Calculated properties

## PuIn in No. 123
r2SCAN meta-GGA results
average volume per atom: 26.1 Å^3/atom

## SrNiPb3 in No. 107
PET-OMat-S (machine-learned potential) results
average volume per atom: 28.1 Å^3/atom